{"formula": "gas-phase reaction B(OEt)3 + HF → BF(OEt)2 + EtOH", "xc": "r2SCAN-D4//PBE0-D3(BJ)", "remark": "not checked against measurements; the barrier from the reactants' complex may be much higher", "one-step barrier height in enthalpy at 298 K with respect to the free reactants [kJ mol⁻¹]": 55.2}
{"formula": "a-GaZnO (Ga:Zn = 1:2)", "case": "O atom (bonded to 1 Ga and 2 Zn; 2.84 Å from the defect) at an O vacancy holding one H (charge +1; as H on metal; the missing O was bonded to 2 Ga and 1 Zn; nearest metals Ga at 1.8 Å, Zn at 1.9 Å, Zn at 2.5 Å, Ga at 3.2 Å and Zn at 3.6 Å)", "xc": "r²SCAN", "remark": "not checked against measurements; a learned potential made the glass; includes a lasting rearrangement of the glass; without the cell's charged background, about 0.2 eV higher per unit of positive charge; with the core hole its sign may differ", "initial-state ΔBE(O 1s) vs. the O mean in the defect-free film [eV]": -0.41, "defect-induced initial-state shift in the O 1s binding energy of the same atom [eV]": 0.09}
{"formula": "the gas-phase reaction AlH2(MeCp) → AlH3 + cyclo[C(CH2)CHCHCHCH]", "xc": "PBE0-D3(BJ)", "remark": "the same calculation in ωB97M-V missed its lab check", "heat of reaction, ΔH, at 298 K [kJ mol⁻¹]": 221.1, "reaction entropy ΔS at T = 298 K and p = 1 bar [J/(mol K)]": 143}
{"formula": "H2O2 on beta-Si3N4 (0001) having 6.0 OH/nm² plus 6.0 NH/nm²", "case": "molecularly adsorbed at 0.67 per nm²", "xc": "r2SCAN+rVV10", "remark": "the surface is metastable, as it has a lower form", "deformation energy of the surface [eV]": 0.13, "E_def(adsorbate) [eV]": 0.01, "adsorbate-slab interaction energy, excluding deformation energies [eV]": -0.88, "dispersion component of the adsorption energy from the nonlocal correlation functional [eV]": -0.17, "change in zero-point energy upon adsorption [eV]": 0.07, "maximum adsorbate vibrational wavenumber (harmonic approximation) [cm-1]": 3735}
{"formula": "OH-terminated amorphous SiO2 (4.1 OH nm⁻²)", "case": "reaction O-H* + Ru(tmm)(CO)3 → O-Ru(CO)3(tmm·H)* (Ru(tmm)(CO)3 = tricarbonyl(trimethylenemethane)ruthenium) at a full inhibitor layer of butyltrihydroxysilane (bound by Si(nBu)(OH)3 + H* → SiC4H11O2* + H2O; 2.8 per nm²), surface cell area 1.45 nm²", "xc": "r2SCAN+rVV10", "remark": "not checked against measurements; from a constrained structure, not a true saddle; one patch of a glass that a learned potential made; the slab has a lower form; the true top may be higher", "E_TS relative to the separated reactants [eV]": 0.01, "activation barrier from the adsorbed state [eV]": 0.69, "ΔE_TS = E_TS(with inhibitor) − E_TS(without inhibitor), best site on each surface [eV]": -0.16}
{"formula": "interstitial H in amorphous In-Ga-Zn oxide (In:Ga:Zn = 2:1:2)", "case": "mean over sites", "xc": "HISS", "remark": "a learned potential made the glass; leaves out levels buried in the valence band, so may be too shallow", "occupied H single-particle level referenced to the conduction band edge, charge -1 [eV]": -2.62}
{"formula": "gas-phase reaction SnMe3(SiH3) → SnMe3 + SiH3", "xc": "a collision-limit estimate on ωB97M-V//PBE0-D3(BJ)", "remark": "not checked against measurements", "upper limit of log10 k∞ (k∞ in s⁻¹) at 200 °C": -12.7, "upper limit of log10 k∞ (k∞ in s⁻¹) at 300 °C": -7.3, "upper limit of log10 k∞ (k∞ in s⁻¹) at 400 °C": -3.5}
{"formula": "an adlayer of atomic Pt on Si-terminated PtSi(011) (axes b < a < c)", "case": "1.58 nm² cell", "xc": "rev-vdW-DF2", "remark": "not checked against measurements; the surface itself rearranges; at best metastable in rev-vdW-DF2; lies above a mixture of thinner and denser layers in rev-vdW-DF2; may be far too high, as forms that rebuild the surface were set aside", "E_f per adsorbate at 13.3 nm⁻² (average, referenced to bulk Pt) [eV]": 0.05, "E_f per adsorbate at 15.2 nm⁻² (average, referenced to bulk Pt) [eV]": 0.05, "E_f per adsorbate at 15.8 nm⁻² (average, referenced to bulk Pt) [eV]": 0.06}
{"formula": "Co on the Ti site at the (011) twin boundary in C54 TiSi2", "case": "areal solute density 1/1.13 nm⁻², indices referred to a cell with a < b < c", "xc": "RPBE", "remark": "not checked against measurements", "change in Griffith work of interfacial separation per solute atom (Rice-Wang, negative if embrittling), solute at the energetically preferred site on either fracture surface [eV]": -1.53}
{"formula": "oxidative reaction of CH3C(O)OOH with the Si–Si linkage of the silicon model cluster SiF3–Si(SiH3)3 in aqueous medium", "case": "3 additional explicit water molecules, 1 M etchant, stepwise oxidation", "xc": "r2SCAN-D4/SMD//B3LYP-D4", "remark": "this method missed its lab check", "free energy of the pre-reaction complex with respect to the isolated reactants at 25 °C [kJ mol⁻¹]": 24.6, "G_rel of the Si–O bond-forming, H-transfer transition state TS1 (25 °C, zero at separated reactants) [kJ mol⁻¹]": 29.3, "free energy ΔG of the reaction intermediate referenced to infinitely separated reactants (adduct, 25 °C) [kJ mol⁻¹]": 7.8, "Gibbs free energy change from the separate reactants to transition state 2 (Si–O bond formation, Si–Si and O–O bond rupture, H transfer) at 25 °C [kJ mol⁻¹]": 2.1, "G(product complex) − G(separated reactants) at 25 °C [kJ mol⁻¹]": -477.3}
{"formula": "polar orthorhombic (Pca21) ZrO2 with Sc on 6.25% of the cation sites and compensating vacancies on 1.56% of the O sites", "case": "(111) film at +1% biaxial strain, one quasi-random Zr30Sc2O63 cell, single domain, axis 1 the long one and 3 along the polarization as counted from fluorite", "xc": "r2SCAN+rVV10", "remark": "not checked against measurements", "second-order elastic constant C44 [GPa]": 78, "second-order elastic constant C55 [GPa]": 73, "second-order elastic constant C66 [GPa]": 107}
{"formula": "the gas-phase dissociative electron attachment e⁻ + BCl3(SMe2) → BCl2(SMe2) + Cl⁻", "xc": "ωB97M-V//ωB97X-D3(BJ)", "remark": "not checked against measurements", "minimum energy thermochemically required for the reaction at 0 K [eV]": 1.24}